Calculated properties

Within r²SCAN, In_Nb in Nb4N5 (I4/m, no. 87) (1 of 16 replaced) is found to have a ΔE_sub of 4.36 eV.